Computed values

r2SCAN ΔSCF predicts that Ba on Hf's site next to F on O's site in monoclinic HfO2 in P21/c (charge -1, on the O site with 3 Hf at 2.04 to 2.14 Å, atom: F with 2 Hf at 2.05 to 2.19 Å, 2 O at 2.39 to 2.56 Å and 1 Ba at 2.42 Å, part of the defect) (remark: such values missed their lab check, which had only other elements) has a F 1s BE shift referenced to the fluorine-on-oxygen defect with charge +1 of -0.78 eV, an initial-state contribution to the F 1s core-level shift relative to substitutional F on the O site in charge state +1 of -0.83 eV and a final-state screening term in ΔEB(F 1s) relative to F_O(q = +1) of 0.05 eV. r2SCAN ΔSCF on r2SCAN+rVV10 geometries gives an F atom (in C4F3; bonded to C; F-C 1.34 Å; one of 2 alike) of reacted hexafluorobutadiene (split into 3 × F (on Al) and C4F3 (on Al and N)) on bare AlN(10-10) (coverage 1.08 per nm²) (remark: not checked against measurements; other products may be lower) a core-level F 1s binding-energy shift (relative to F bonded to C in gaseous C4F6, a weighted mean over 6 such atoms) of -3.25 eV, an initial-state part of the F 1s shift (relative to F bonded to C in gaseous C4F6, a weighted mean over 6 such atoms) of -1.60 eV and a final-state (screening) part of the F 1s shift (relative to F bonded to C in gaseous C4F6, a weighted mean over 6 such atoms) of -1.65 eV.